Simulation summary

According to r²SCAN, wurtzite ZnSe (P63mc, no. 186) (biaxially strained by +2% in the (0001) plane) (remark: doubtful: it includes the strain energy of another functional's geometry) has an elastic strain energy of 2.252 meV/atom.

At the MACE-MPA-0 (machine-learned potential) level, BeZnSTe (Cm) (-0.8% biaxial strain in the (001) plane) shows an elastic strain energy of 0.778 meV/atom and an average in-plane stress (tensile positive) of -0.743 GPa.

According to GGA-PBE, 2H-SiC (uniaxial strain ε = -3% along [1-100]) has an elastic strain energy of 14.31 meV/atom and a uniaxial normal stress (compression negative) of -14.55 GPa.

At the EAM (force field) level, monoclinic TaW4 (C2/m, no. 12) (biaxially strained by -2.4% in the (001) plane) shows an elastic strain energy of 30.66 meV/atom and an average in-plane stress (tensile positive) of -12.85 GPa.

According to MACE-MPA-0 (machine-learned potential), triclinic SrFe2P4O14 (P-1, no. 2) (biaxially strained by +1.5% in the (001) plane) (remark: not the ground state) has an elastic strain energy of 2.565 meV/atom and an average in-plane stress (tensile positive) of 2.128 GPa.

According to PET-MAD-S 1.6 (machine-learned potential), tetragonal Ba3HfSn2O9 (P4/mmm, no. 123) (uniaxial strain ε = -0.5% along [110]) has an elastic strain energy of 0.257 meV/atom and a uniaxial normal stress (compression negative) of -1.207 GPa.

At the r²SCAN level, tetragonal ordered Sc0.75Al0.25N (I4/mmm, no. 139) (biaxially strained by +1% in the (001) plane, cell otherwise fixed) shows an elastic strain energy of 3.017 meV/atom and an average in-plane stress (tensile positive) of 4.814 GPa.

According to GGA-PBEsol, orthorhombic BaPbZr2O6 (Pmm2, no. 25) (uniaxial ε_[010] = +1%, ε_⊥ = 0) has an elastic strain energy of 1.132 meV/atom and a uniaxial normal stress (compression negative) of 2.587 GPa.

At the MACE-MPA-0 (machine-learned potential) level, tetragonal Mn6RuPtN2 (P4/mmm, no. 123) (biaxially strained by +1.5% in the (001) plane, cell otherwise fixed) shows an elastic strain energy of 5.011 meV/atom and an average in-plane stress (tensile positive) of 4.571 GPa.

According to PET-MAD-S 1.6+D3(BJ) (machine-learned potential), orthorhombic ordered AlSeCl0.5Br0.5 (Pmm2, no. 25) (biaxially strained by +2.4% in the (001) plane) has an elastic strain energy of 10.83 meV/atom and an average in-plane stress (tensile positive) of 3.121 GPa.

According to SevenNet-0 (machine-learned potential), monoclinic ordered Sn0.5GeSi1.5N4 (Pm, no. 6) (uniaxial strain ε = -1% along [100]) has an elastic strain energy of 0.617 meV/atom and a uniaxial normal stress (compression negative) of -1.578 GPa.

At the GGA-PBEsol level, β-tin Si (I41/amd) (+2.4% uniaxial strain along [110]) (remark: doubtful) shows an elastic strain energy of 4.493 meV/atom.

According to GGA-PBE, BaCaF4 (R-3m) (+0.75% biaxial strain in the (11-20) plane) has an elastic strain energy of 0.535 meV/atom and an average in-plane stress (tensile positive) of 0.644 GPa.

According to PET-OMat-S (machine-learned potential), Sc2InN3 (C2/m) (-0.75% uniaxial strain along [001]) has an elastic strain energy of 0.612 meV/atom and a uniaxial normal stress (compression negative) of -2.196 GPa.

At the PBE+D3(BJ) level, trigonal ordered GaTe0.25Se0.25S0.5 (P3m1, no. 156) (biaxially strained by -1% in the (0001) plane) shows an elastic strain energy of 1.893 meV/atom and an average in-plane stress (tensile positive) of -1.154 GPa.

According to EAM (force field), Fe2Co3Pt3 (P-4m2) (+3% shear strain between [001] and [100]) has an elastic strain energy of 3.082 meV/atom and a shear stress of 2.670 GPa.

According to GGA-PBE, MgAl3 (Cmmm) (-1.5% biaxial strain in the (001) plane) (remark: doubtful) has an elastic strain energy of 3.254 meV/atom.

At the SevenNet-l3i5 (machine-learned potential) level, trigonal ordered Mg0.25Cd0.25Zn0.5O (P3m1, no. 156) (biaxially strained by +2.25% in the (11-20) plane) shows an elastic strain energy of 7.129 meV/atom and an average in-plane stress (tensile positive) of 3.863 GPa.

According to GGA-PBE, tetragonal ordered HgSe0.5Te0.5 (P-4m2, no. 115) (+5.4% [110]/[001] shear strain) has an elastic strain energy of 5.425 meV/atom and a shear stress of 0.970 GPa.

According to MACE-MPA-0 (machine-learned potential), trigonal ordered CdS0.25Se0.25Te0.5 (P3m1, no. 156) (uniaxial strain ε = -2% along [0001]) has an elastic strain energy of 2.011 meV/atom and a uniaxial normal stress (compression negative) of -0.976 GPa.

At the rev-vdW-DF2 level, tetragonal ZrO2 (biaxially strained by -1% in the (001) plane) (remark: doubtful: the cell isn't fully relaxed) shows an elastic strain energy of 4.123 meV/atom and an average in-plane stress (tensile positive) of -5.739 GPa.

According to PBE+D3(BJ), nevskite (BiSe) (P-3m1) (-1.6% biaxial strain in the (0001) plane) has an elastic strain energy of 3.817 meV/atom and an average in-plane stress (tensile positive) of -1.223 GPa.

According to PET-OMat-S (machine-learned potential), cubic NdS (Fm-3m, no. 225) (biaxially strained by +2% in the (001) plane, cell otherwise fixed) has an elastic strain energy of 12.55 meV/atom and an average in-plane stress (tensile positive) of 3.976 GPa.

At the MACE-MPA-0 (machine-learned potential) level, triclinic ordered Hf0.75Zr0.25O2 (P1, no. 1) (biaxially strained by -1.5% in the (001) plane) shows an elastic strain energy of 6.997 meV/atom and an average in-plane stress (tensile positive) of -6.616 GPa.

At the PET-OMat-S (machine-learned potential) level, tetragonal MnFe2Ni3 (P4/mmm, no. 123) (biaxially strained by +1.6% in the (001) plane, cell otherwise fixed) shows an elastic strain energy of 4.394 meV/atom and an average in-plane stress (tensile positive) of 3.405 GPa.

At the PET-OMat-S (machine-learned potential) level, rhombohedral ordered Ge0.2Si0.8 (R-3m, no. 166) (+5.4% [11-20]/[1-100] shear strain) shows an elastic strain energy of 11.67 meV/atom and a shear stress of 3.246 GPa.

According to EAM (force field), Co3NiCu (R3m) (+1.6% uniaxial strain along [0001], other dimensions held) has an elastic strain energy of 2.491 meV/atom and a uniaxial normal stress (compression negative) of 4.311 GPa.

At the PET-OMAD-S (machine-learned potential) level, monoclinic TaNbO5 (Pm, no. 6) (biaxially strained by +1.6% in the (001) plane, cell otherwise fixed) shows an elastic strain energy of 11.24 meV/atom and an average in-plane stress (tensile positive) of 7.875 GPa.

At the PBE+D3(BJ) level, hexagonal ordered In0.5Ga0.5S0.5Se0.5 (P-6m2, no. 187) (biaxially strained by +1% in the (0001) plane) shows an elastic strain energy of 1.380 meV/atom and an average in-plane stress (tensile positive) of 0.942 GPa.

According to r²SCAN, WMoN2 (Imm2) (-1% uniaxial strain along [100]) has an elastic strain energy of 1.887 meV/atom and a uniaxial normal stress (compression negative) of -5.155 GPa.

According to GGA-PBE, trigonal ordered Mg0.25Cd0.5Zn0.25S (P3m1, no. 156) (uniaxial strain ε = -1.2% along [11-20]) has an elastic strain energy of 0.522 meV/atom and a uniaxial normal stress (compression negative) of -0.625 GPa.

According to GGA-PBEsol, rhombohedral LaLuCO (R3m, no. 160) (uniaxial strain ε = -3% along [0001]) has an elastic strain energy of 7.417 meV/atom and a uniaxial normal stress (compression negative) of -4.729 GPa.